DFT results

compound  symmetry  method  volume [Å³ per atom]
orthorhombic SrCa3Rh2Ag2N2  #69  r²SCAN+SOC  19.9